DFT results

[r2SCAN+rVV10] unsupported 8-cation-layer (001) slab cleaved from ferroelectric o-HfO2 (Pca21), polar axis c, 1×2 cell, with 1 × (O²⁻ added on the positive face and O²⁻ taken off on the negative face) per 52 Å² cell (remark: not checked against measurements): change from the bulk in the spacing between cation layers 7 and 8 (counted from the polarization's positive face) = 7.2 %